diamond cubic Si (space group Fd-3m), N on Si's site next to interstitial O, net spin 1 μB at charge 0 and 0 μB at charge -1; HSE06 (remark: such energies were too low in their lab check); vertical defect-to-conduction-band transition energy, initial charge -1 0.47 eV; vertical optical emission energy, defect to valence band, charge -1 before capture 0.67 eV
c-diindium trioxide, Os_In, 6-coordinate In site, mean In–O bond length 2.19 Å, spin-only moments 2 μB (charge +3) and 3 μB (charge +2), charge +2 in a higher-lying local minimum; HSE06 (remark: the host also self-traps holes; such energies were too low in their lab check); E_abs for hole photoemission to the valence band from q = +3 (vertical) 2.11 eV
wurtzite aluminium nitride (space group P63mc), As_Al, total magnetic moment 1 μB for q = -3 and 0 μB for q = -4; r2SCAN (remark: one charge is never the lowest (negative U); an unsure charge correction; one charge would lose its carrier to a band; such energies were too low in their lab check); vertical defect-to-conduction-band transition energy, initial charge -4 0.69 eV; vertical optical emission energy, defect to valence band, charge -4 before capture 4.21 eV
monoclinic zirconium(IV) oxide, Cl_O, 3-coordinate O site, mean O–Zr bond length 2.09 Å, spin-only moments 1 μB (charge +2) and 0 μB (charge +1); DD-r2SCAN (remark: one charge is never the lowest (negative U); the host also self-traps holes; such values missed their lab check); E_abs for hole photoemission to the valence band from q = +2 (vertical) 2.23 eV
β-Ga2O3 (space group C2/m), Se on O's site, on the O site with 4 Ga neighbours at a mean 2.01 Å, net spin 1 μB at charge +5 and 0 μB at charge +4; HSE06 (remark: it has rearranged away from the named sites; one charge is never the lowest (negative U); an unsure charge correction; the host also self-traps holes; such energies were too low in their lab check); E_abs for hole photoemission to the valence band from q = +5 (vertical) 2.03 eV
baddeleyite-type hafnium(IV) oxide, Vac_O-Ca_Hf, 3-coordinate O site, mean O–Hf bond length 2.08 Å, spin-only moments 1 μB (charge +1) and 0 μB (charge 0); HSE06 (remark: one charge is never the lowest (negative U); the host also self-traps holes; such energies were too low in their lab check); E_abs for hole photoemission to the valence band from q = +1 (vertical) 1.96 eV
C-type yttrium sesquioxide, Sb_Y, 6-coordinate Y site, mean Y–O bond length 2.28 Å, spin-only moments 1 μB (charge -3) and 0 μB (charge -4); DD-r2SCAN (remark: it has rearranged away from the named sites; one charge is never the lowest (negative U); the same atoms are lower as another defect; such values missed their lab check); vertical defect-to-conduction-band transition energy, initial charge -4 2.05 eV
4H-carborundum (space group P63mc), Ru_i, total magnetic moment 1 μB for q = -1 and 0 μB for q = -2; r2SCAN (remark: such energies were too low in their lab check); vertical defect-to-conduction-band transition energy, initial charge -2 1.02 eV; vertical optical emission energy, defect to valence band, charge -2 before capture 1.59 eV
α-quartz silicon(IV) oxide (space group P3221), B_i, net spin moment: 0 μB for charge -1, 1 μB for charge -2, metastable defect configuration for charge -2; DD-r2SCAN (remark: such values missed their lab check); vertical defect-to-conduction-band transition energy, initial charge -2 2.61 eV; vertical optical emission energy, defect to valence band, charge -2 before capture 7.97 eV
monoclinic indium gallium zinc oxide (space group P2/m), N_O-Li_Zn, ordered-cation cell, O site, neighbours 2 Ga + 2 Zn, d_avg = 1.99 Å, M = 1 μB (q = +3), M = 2 μB (q = +2), metastable at q = +2; DD-r2SCAN (remark: one charge is never the lowest (negative U); such values missed their lab check); vertical defect-to-conduction-band transition energy, initial charge +2 2.62 eV; vertical optical emission energy, defect to valence band, charge +2 before capture 1.47 eV
α-Al2O3 (space group R-3c), Cl on O's site, net spin 1 μB at charge 0 and 0 μB at charge -1; r2SCAN (remark: one charge is never the lowest (negative U); such energies were too low in their lab check); vertical defect-to-conduction-band transition energy, initial charge -1 2.34 eV; vertical optical emission energy, defect to valence band, charge -1 before capture 4.81 eV
hafnium zirconate (space group Pc), Rh_Hf, net spin moment: 0 μB for charge -3, 1 μB for charge -4, metastable defect configuration for charge -3; DD-r2SCAN (remark: it has rearranged away from the named sites; a lower electronic state was found; one charge is never the lowest (negative U); such values missed their lab check); vertical defect-to-conduction-band transition energy, initial charge -4 2.84 eV
diamond-cubic germanium (space group Fd-3m), Pd_Ge, total magnetic moment 1 μB for q = -1 and 0 μB for q = -2; HSE06 (remark: the spin is unsure; such energies were too low in their lab check); vertical defect-to-conduction-band transition energy, initial charge -2 0.25 eV; vertical optical emission energy, defect to valence band, charge -2 before capture 0.54 eV; E_abs for hole photoemission to the valence band from q = -1 (vertical) 0.76 eV
tetragonal hafnium(IV) silicate (space group I41/amd), Sb_Hf, total magnetic moment 1 μB for q = -2 and 0 μB for q = -3; HISS (remark: one charge is never the lowest (negative U); a lower electronic state was found; such values missed their lab check); vertical defect-to-conduction-band transition energy, initial charge -3 3.75 eV; vertical optical emission energy, defect to valence band, charge -3 before capture 4.46 eV
cubic carbon (space group Fd-3m), H_i-Al_C, total magnetic moment 1 μB for q = -1 and 0 μB for q = -2; r2SCAN (remark: the pair isn't bound at some charges; such energies were too low in their lab check); vertical defect-to-conduction-band transition energy, initial charge -2 0.22 eV; vertical optical emission energy, defect to valence band, charge -2 before capture 4.14 eV
anatase titanium(IV) oxide (space group I41/amd), Ge_Ti, total magnetic moment 1 μB for q = +1 and 0 μB for q = 0; r2SCAN (remark: one charge would lose its carrier to a band; the host also self-traps holes; such energies were too low in their lab check); E_abs for hole photoemission to the valence band from q = +1 (vertical) 1.01 eV
orthorhombic disilicon dinitride oxide (space group Cmc21), O_N, total magnetic moment 0 μB for q = +1 and 1 μB for q = 0; DD-r2SCAN (remark: one charge is never the lowest (negative U); such values missed their lab check); vertical defect-to-conduction-band transition energy, initial charge 0 5.68 eV; vertical optical emission energy, defect to valence band, charge 0 before capture 2.37 eV
cubic magnesium monoxide (space group Fm-3m), Os_Mg, total magnetic moment 0 μB for q = 0 and 1 μB for q = -1; HSE06 (remark: such energies were too low in their lab check); vertical defect-to-conduction-band transition energy, initial charge -1 1.93 eV; vertical optical emission energy, defect to valence band, charge -1 before capture 4.61 eV
zincblende zinc monosulfide, Vac_S, total magnetic moment 1 μB for q = -1 and 0 μB for q = -2; r2SCAN (remark: such energies were too low in their lab check); vertical defect-to-conduction-band transition energy, initial charge -2 0.67 eV; vertical optical emission energy, defect to valence band, charge -2 before capture 2.04 eV
beta-trisilicon tetranitride (space group P63/m), Ge_Si-C_Si, net spin moment: 0 μB for charge 0, 1 μB for charge -1, metastable defect configuration for charge 0; HISS (remark: such values missed their lab check); vertical defect-to-conduction-band transition energy, initial charge -1 3.74 eV; vertical optical emission energy, defect to valence band, charge -1 before capture 2.89 eV
c-boron nitride, N_B, net spin moment: 1 μB for charge -1, 0 μB for charge -2, metastable defect configuration for charge -2; HSE06 (remark: such energies were too low in their lab check); vertical defect-to-conduction-band transition energy, initial charge -2 1.10 eV; vertical optical emission energy, defect to valence band, charge -2 before capture 4.69 eV
tetragonal strontium titanium trioxide (space group I4/mcm), W_Ti, total magnetic moment 0 μB for q = +2 and 1 μB for q = +1; DD-r2SCAN (remark: depends on the cell's size; may include a distortion of the host itself; such values missed their lab check); vertical defect-to-conduction-band transition energy, initial charge +1 1.16 eV; vertical optical emission energy, defect to valence band, charge +1 before capture 2.60 eV